Computed values

When the reaction Ge-S + HBr → Ge-Br + H-S of one molecule with one Ge-S bond in amorphous GeS2 (at one 2.27 Å bond picked as typical, with the attacked Ge bonded to 4 S, and the leaving S to 2 Ge at an angle of 82° to the bond, with the molecule beside it, before it reacts) is calculated with r2SCAN+rVV10 (remark: a learned potential made the glass), the Bader effective charge of the Ge being attacked is 1.38 e, the net Bader charge on the departing S is -0.72 e, the Bader charge q of the Br from the incoming molecule is -0.28 e and the net Bader charge on the transferring H is 0.21 e.
When an O atom (bonded to 1 In and 2 Zn at 1.90 to 2.13 Å) in a-InZnO (In:Zn = 2:1) (defect-free, quenched sample 3) is calculated with DFT-r2SCAN (remark: such values missed their lab check; a learned potential made the glass), the ¹⁷O QCC (C_Q) is 4.26 MHz and the EFG tensor asymmetry is 0.75.
When In on Ga's site next to Mn on Ga's site in wurtzite GaN (P63mc) (charge -1, spin 5/2, about Cs symmetry, nucleus: Ga with 4 N at 1.91 to 1.96 Å, 3.23 Å from the atom with the most spin, mean of 2 alike) is calculated with r2SCAN on HSE06 geometries (remark: the isotropic part lacks core polarization; in a test radical the isotropic part was over 25% off the all-electron value), the ⁶⁹Ga isotropic hyperfine coupling is 10.9 MHz and the axial hyperfine coupling constant b of ⁶⁹Ga (with A∥ = a + 2b) is 0.62 MHz.
We ran DFT-HSE06 on Rh on Hf's site in HfZrO4 (Pc) (net spin 2 μB at charge +1 and 1 μB at charge 0) (remark: the host also self-traps holes; such energies were too low in their lab check) and found that its vertical emission energy for recombination of a valence band hole with the defect in charge state 0 is 0.19 eV and its vertical excitation energy from the VBM to the defect level, initial charge state +1 is 2.10 eV.
We ran DFT-r2SCAN on a pair made of substitutional P on the C site and substitutional vanadium on the Si site in 4H-silicon carbide (4H polytype, charge +2, C3v symmetry) and found that its ⟨d(P–Si)⟩ over 3 Si neighbors of the defect P is 2.176 Å and its net integrated spin magnetization is 0 μB.
We ran DFT-r2SCAN on the recoil ejection of AlF from the surface of AlN(0001) with 0.75 ML F (three per four top-layer Al atoms) (kick along the outward normal to the group AlF as a whole, which has 3 Al-N bonds to the surface and whose Al lies 1.67 Å below the highest atom, 1.00 nm² cell at 0 K) and found that its ⟨d(Al-N)⟩ to the surface before the kick is 1.92 Å, its initial Al-F bond length within the group is 1.68 Å, its summed Bader atomic charges of the moiety before the momentum kick is 1.55 e, its pre-kick Bader charge of the kicked Al is 2.42 e and its average QTAIM charge of the N atoms directly bonded to it before the impulse is -2.37 e.
When substitutional Li on the Ga site in cubic gallium arsenide (charge -2, Td symmetry) is calculated with PBEsol at r2SCAN's lattice, the average Li–As bond length (4 bonds of the defect Li, 64-site supercell, single k-point) is 2.399 Å.
We ran binary-encounter-Bethe (BEB) theory on G0W0 levels//ωB97X-D3(BJ) on gaseous TeF4 (name: tellurium tetrafluoride) (remark: not checked against measurements) and found that its total ionisation cross section σ_ion for 200 eV electrons is 7.55 Å², its total ionisation cross section σ_ion for 500 eV electrons is 4.94 Å² and its total ionisation cross section σ_ion for 1000 eV electrons is 3.13 Å².
We ran DFT-r2SCAN on Ag substituting for Al at the Σ5 (310)[001] symmetric tilt grain boundary in L12 Al3Sc (substituting for Al 1.2 Å from the boundary plane, one solute atom per 1.06 nm²) (remark: not checked against measurements) and found that its ΔE_seg from a substitutional site in bulk Al3Sc (negative = attractive) is -0.26 eV.
We ran DFT-HSE06 on a Ga DB (As_2O back-bonded) near Al2O3/GaAs(001) with Ga termination (0.8 Å into the GaAs from interface 1, the upper cation-terminated (001) face of GaAs against Al2O3, total charge 0, reaction: among the atoms of Ga• + HF, a step that breaks As-Ga, Al-O and F-H and forms Al-F) (remark: one path at one site in one model; a more direct path may be much lower; an end point may not be fully relaxed; not checked against measurements) and found that its forward energy barrier is 0.05 eV and its reverse barrier is 1.00 eV.
When an O atom (of a hydroxyl; neighbours In at 2.19 Å (which has 6 O), In at 2.32 Å (6 O), In at 2.43 Å (7 O); H at 0.976 Å; 0.98 Å from the defect) at interstitial H (charge +1; as a hydroxyl; nearest metals In at 2.4 Å, In at 2.7 Å, In at 2.7 Å, In at 2.8 Å and In at 2.8 Å) in amorphous In2O3 (a-In2O3) is calculated with r2SCAN ΔSCF (remark: a learned potential made the glass; without the cell's charged background, about 0.2 eV higher per unit of positive charge), the O 1s chemical shift in binding energy, referenced to the average of all O sites in the defect-free film is 1.38 eV.
When the Si vacancy in zircon-type ZrSiO4 (net spin 2 μB at charge 0 and 1 μB at charge -1) is calculated with HISS (remark: the same atoms are lower as another defect; from an extrapolated curve; such barriers missed their lab check, and real ones can be far lower), the classical e⁻ capture barrier (CCD curve crossing, q_initial = 0) is 1.30 eV and the ΔEb for hole capture, q = -1 (classical, from potential energy curves along the configuration coordinate) is 0.42 eV.
We ran RPBE//r2SCAN+rVV10 on the reaction GaCl3(CO)* + 3 H* (on O) → Ga vacancy holding 3 H + GaCl3(CO)(g) at a top Ga atom (originally bonded to 3 O) on bare (010) face of beta-phase Ga2O3 (1.37 nm² cell) (remark: not checked against measurements; a state may be metastable; the surface is metastable, as it has a lower form) and found that its energy change on desorption of the etch product is 1.10 eV.
When Al(CH3)3_ads + CuCl_ads → Al(CH3)3Cl_ads + Cu_ads on mixed Al/Cu-terminated η2-CuAl(001) (b < c < a) is calculated with harmonic transition-state theory on RPBE//rev-vdW-DF2 (remark: only an estimate, as no saddle converged; further bonds break past the saddle), the log10 k_fwd (s⁻¹ per site, unit coverages) at 200 °C is 5.1, the log10 k_fwd (s⁻¹ per site, unit coverages) at 300 °C is 6.5, the log10 k_fwd (s⁻¹ per site, unit coverages) at 400 °C is 7.5 and the log10 of the reverse reaction rate per site in s⁻¹ at unit coverages and 300 °C is 8.9.
We ran DFT-r2SCAN on an O atom (bonded to 1 In and 2 Ga; 3.55 Å from the defect) at interstitial H (charge -1; as H on metal; nearest metals Ga at 1.7 Å, In at 2.2 Å, Ga at 2.8 Å, Zn at 2.9 Å and In at 3.0 Å) in amorphous In-Ga-Zn oxide (In:Ga:Zn = 2:3:1) (remark: such values missed their lab check; a learned potential made the glass; usually not the lowest form at this charge; includes a lasting rearrangement of the glass) and found that its ¹⁷O QCC (C_Q) is 3.53 MHz and its EFG tensor asymmetry is 0.53.
When Ag on Ge's site at the 90° Shockley partial in Ge (Fd-3m) (Burgers vector 1/6⟨112⟩, line along ⟨110⟩, glide plane (111), core structure: glide set, with the double-period reconstruction, one defect per 16.1 Å of line) is calculated with DFT-r2SCAN (remark: this method missed its lab check in Si), the binding energy to the dislocation (positive = attractive) at a Fermi level 0.02 eV above the VBM is 1.17 eV and the binding energy to the dislocation (positive = attractive) at a Fermi level 0.24 eV above the VBM is 1.30 eV.